Simulation summary

Q: What does r2SCAN give for the (110) surface of cesium sodium chromium fluoride (Cs₂NaCrF₆) (No. 225) (6.1 Å thin film)?
A: The ionization energy is 4.96 eV.

Q: What does r2SCAN give for the W-Ru compound WRu (No. 51)?
A: The volume is 14.8 Å³ per atom.

Task: estimate the HSE06 result for a Zr dopant on a Nb site (Zr_Nb) in magnesium niobium oxide (Mg₃Nb₆O₁₁) (No. 164) (site fraction 1/12).
Answer: calculated widest gap near the Fermi level 0.574 eV and calculated gap between filled and empty levels 0.000 eV

Q: What does LDA give for rock-salt USb?
A: The density of states within about 0.2 eV of the Fermi level is 4.068 states/eV per atom, the mean Fermi velocity is 0.878 10⁵ m/s, the spin polarisation near the Fermi level is 83.87 % and the largest spin moment on one atom is 2.140 μB.
In experiments on it, the ordered moment is 2.82 μB (rock-salt, for U, neutron scattering).

Q: What does PBEsol give for the (110) surface of Hf-Ti-Nb-Sn compound HfTiNbSn (No. 99) (9.9 Å thin film)?
A: The surface energy is 1.70 J/m².

Task: estimate the r2SCAN result for a neutral Nb-on-Zn antisite (site 2 of 3) in Hf4NbZn5 (P4/mmm) (40-atom cell, from the pure elements).
Answer: formation energy -0.11 eV

Q: What does r2SCAN give for the (101) surface of Ti-Mo-Ru compound Ti₅MoRu₄ (No. 123) (12.0 Å thin film)?
A: The surface energy is 2.97 J/m².

Q: What does PBEsol give for an O dopant on a F site (O_F) in potassium sodium copper fluoride (K₂NaCuF₆) (No. 225) (doped with 16.7% oxygen)?
A: The net spin moment of the cell is 1.009 μB and the largest spin moment on one atom is 0.321 μB.

Task: estimate the r2SCAN result for a neutral Hg vacancy defect (v_Hg) in Sr₂HgO₂Br₂ (No. 12) (28-atom supercell).
Answer: net spin moment of the cell 2 μB and largest spin moment on one atom 0.876 μB

Q: What does HSE06 give for a (110)-oriented Zn₃S₂Se surface (No. 36) (11.3 Å thin film)?
A: The ionization energy is 6.66 eV.

Task: estimate the r2SCAN result for the neutral Ar interstitial (Arᵢ) in CaCu₂SiS₄ (No. 121) (32 atoms per supercell, pure elements as reference).
Answer: formation energy 3.11 eV

Task: estimate the PBEsol result for a neutral Pd vacancy defect (v_Pd) (next to 8 Pd and 4 Zn) in palladium zinc arsenide (Pd₈Zn₂As) (No. 71) (33-atom supercell).
Answer: density of states within about 0.4 eV of the Fermi level 0.451 states/eV per atom

Q: What does PBEsol give for a Zr dopant on a Hf site (Zr_Hf) in Mg-Hf-Ni compound MgHf₂Ni₉ (No. 123) (site fraction 1/8)?
A: The lattice constant a is 3.664 Å, the lattice constant c is 10.89 Å, the mean distance from the doped site to its 12 nearest neighbours is 2.601 Å and the change in volume per atom is 0.128 %.

Task: estimate the HISS result for a (100)-oriented Pd₈SbSe₂ surface (No. 12) (20.9 Å thin film).
Answer: density of states within about 0.2 eV of the Fermi level 0.290 states/eV per atom

Task: estimate the HSE06 result for Mo₄GaGeC₂ (No. 187) (remark: doubtful: it includes the strain energy of another functional's geometry).
Answer: formation energy -0.11 eV per atom

Q: What does PBEsol+D3(BJ) give for a Sn dopant on an Al site (Sn_Al) in aluminum germanide (Al₆Ge₅) (No. 167) (site fraction 1/24) (remark: doubtful: it includes the strain energy of another functional's geometry)?
A: The substitution energy is 0.58 eV.